Computed values

| crystal | symmetry | case | functional | remark | result |
|---|---|---|---|---|---|
| HfCuGeSi | P4/nmm | - | HSE06 hybrid DFT | - | near-Fermi-level density of states (DOS, window half-width ≈ 0.2 eV) 0.254 states/eV per atom |
| ZnAl3 | P4/mmm, #123 | (110)-oriented surface, 8.0 Å thick | WC | - | near-Fermi-level density of states (DOS, window half-width ≈ 0.2 eV) 0.435 states/eV per atom |
| A15 molybdenum | - | (001)-oriented surface, 8.1 Å thick | HSE06 hybrid DFT | doubtful | near-Fermi-level density of states (DOS, window half-width ≈ 0.2 eV) 0.632 states/eV per atom |
| HfZrRuRh | F-43m | - | r2SCAN+rVV10+SOC | - | near-Fermi-level density of states (DOS, window half-width ≈ 0.2 eV) 0.746 states/eV per atom |
| RhAu8 | I4/mmm, #139 | - | DFT (PBEsol) | - | near-Fermi-level density of states (DOS, window half-width ≈ 0.2 eV) 0.507 states/eV per atom |
| FeCo3Ga2 | P4/mmm, #123 | (110)-oriented surface, 6.0 Å thick | DFT (PBEsol) | - | near-Fermi-level density of states (DOS, window half-width ≈ 0.2 eV) 0.878 states/eV per atom; spin polarization P close to the Fermi level -35.51 %; largest on-site spin moment 2.849 Bohr magnetons |
| BaYCo4P4 | P4/mmm, #123 | - | HISS | - | near-Fermi-level density of states (DOS, window half-width ≈ 0.2 eV) 0.245 states/eV per atom |
| Cr2B (dichromium boride) | I4/mcm, #140 | - | MVS | - | near-Fermi-level density of states (DOS, window half-width ≈ 0.2 eV) 0.854 states/eV per atom |
| ScAs (scandium arsenide) | - | (001) slab, about 14 Å thick, with titanium in place of the outermost scandium | r2SCAN+SOC | - | near-Fermi-level density of states (DOS, window half-width ≈ 0.2 eV) 0.604 states/eV per atom |
| CaNbB4 | - | (11-20) slab, about 8 Å thick, with strontium in place of the outermost calcium | r2SCAN meta-GGA | - | near-Fermi-level density of states (DOS, window half-width ≈ 0.2 eV) 0.375 states/eV per atom |
| LaAuGe | P-6m2, #187 | (11-20)-oriented surface, 6.6 Å thick | HSE06 hybrid DFT | - | near-Fermi-level density of states (DOS, window half-width ≈ 0.2 eV) 0.398 states/eV per atom |
| SrScSb | P4/nmm, #129 | - | r2SCAN meta-GGA | - | near-Fermi-level density of states (DOS, window half-width ≈ 0.2 eV) 0.944 states/eV per atom |
| AuZn2Ga | P4/mmm, #123 | - | WC | - | near-Fermi-level density of states (DOS, window half-width ≈ 0.2 eV) 0.262 states/eV per atom; average v_F 10.14 10⁵ m/s |
| Co3NiCu2 | P-6m2, #187 | (11-20)-oriented surface, 3.7 Å thick | HISS | doubtful: the cells may be in different spin or electronic states, so their differences needn't come from the stated change | near-Fermi-level density of states (DOS, window half-width ≈ 0.2 eV) 0.208 states/eV per atom; spin polarization P close to the Fermi level 6.28 % |
| NiCu5Al4 | Cm, #8 | (010)-oriented surface, 6.1 Å thick | DFT (PBEsol) | doubtful | near-Fermi-level density of states (DOS, window half-width ≈ 0.2 eV) 0.510 states/eV per atom |
| NpPt | Cmcm, #63 | (010)-oriented surface, 15.4 Å thick | DFT (PBEsol) | - | near-Fermi-level density of states (DOS, window half-width ≈ 0.2 eV) 3.874 states/eV per atom; spin polarization P close to the Fermi level 84.25 %; largest on-site spin moment 3.638 Bohr magnetons |
| Mg6Y2Zr | P6/mmm, #191 | (11-20)-oriented surface, 8.9 Å thick | HSE12s | - | near-Fermi-level density of states (DOS, window half-width ≈ 0.2 eV) 1.053 states/eV per atom |
| 4H hexagonal elemental silver | - | (11-20)-oriented surface, 5.7 Å thick | DFT-LDA | doubtful | near-Fermi-level density of states (DOS, window half-width ≈ 0.2 eV) 0.445 states/eV per atom |
| KAg2 | P63/mmc, #194 | (10-10)-oriented surface, 9.9 Å thick | HSE06 hybrid DFT | - | near-Fermi-level density of states (DOS, window half-width ≈ 0.2 eV) 0.296 states/eV per atom |
| D022 VPd3 | I4/mmm | - | v2-sregTM | not the ground state | near-Fermi-level density of states (DOS, window half-width ≈ 0.2 eV) 0.759 states/eV per atom; average v_F 3.229 10⁵ m/s; spin polarization P close to the Fermi level 28.74 %; largest on-site spin moment 0.604 Bohr magnetons |
| HfCoAs | Pnma, #62 | (100)-oriented surface, 9.6 Å thick | mBEEF | - | near-Fermi-level density of states (DOS, window half-width ≈ 0.2 eV) 0.603 states/eV per atom |
| Sr2Pd4P3 | I-4m2, #119 | (100)-oriented surface, 4.2 Å thick | HISS | - | near-Fermi-level density of states (DOS, window half-width ≈ 0.2 eV) 0.314 states/eV per atom |
| BaCaPt | P4/nmm, #129 | (100)-oriented surface, 7.1 Å thick | optPBE-vdW | - | near-Fermi-level density of states (DOS, window half-width ≈ 0.2 eV) 0.361 states/eV per atom |
| Ru2CoNi | P-6m2, #187 | - | DFT-LDA | - | near-Fermi-level density of states (DOS, window half-width ≈ 0.2 eV) 1.190 states/eV per atom; average v_F 3.186 10⁵ m/s; spin polarization P close to the Fermi level 7.38 %; largest on-site spin moment 0.731 Bohr magnetons |
| TaNbC2 | P4/nmm | (100) surface, 6.3 Å film | HSE06 hybrid DFT | - | near-Fermi-level density of states (DOS, window half-width ≈ 0.2 eV) 0.334 states/eV per atom |
| IrRh2Pt | P4/mmm, #123 | (110)-oriented surface, 9.6 Å thick | r2SCAN+SOC | - | near-Fermi-level density of states (DOS, window half-width ≈ 0.2 eV) 1.327 states/eV per atom |
| Y6Bi5Te | C2/m, #12 | (010)-oriented surface, 13.2 Å thick | HSE06 hybrid DFT | - | near-Fermi-level density of states (DOS, window half-width ≈ 0.2 eV) 0.274 states/eV per atom |
| NdRhSi3 | I4mm, #107 | (100)-oriented surface, 4.2 Å thick | DFT (PBEsol) | - | near-Fermi-level density of states (DOS, window half-width ≈ 0.2 eV) 1.305 states/eV per atom; spin polarization P close to the Fermi level 66.45 %; largest on-site spin moment 3.276 Bohr magnetons |
| ZrRh5In4 | P4/mmm, #123 | - | r2SCAN meta-GGA | - | near-Fermi-level density of states (DOS, window half-width ≈ 0.2 eV) 0.429 states/eV per atom |
| MnIr3Al2 | P-3m1, #164 | - | optB88-vdW | - | near-Fermi-level density of states (DOS, window half-width ≈ 0.2 eV) 0.361 states/eV per atom; spin polarization P close to the Fermi level 83.33 %; largest on-site spin moment 3.464 Bohr magnetons |
| Rh2B | Pnnm, #58 | (001)-oriented surface, 9.4 Å thick | HSE06 hybrid DFT | - | near-Fermi-level density of states (DOS, window half-width ≈ 0.2 eV) 0.575 states/eV per atom |
| La4Ag2O | I4/mmm, #139 | (100)-oriented surface, 12.4 Å thick | r2SCAN meta-GGA | - | near-Fermi-level density of states (DOS, window half-width ≈ 0.2 eV) 1.067 states/eV per atom |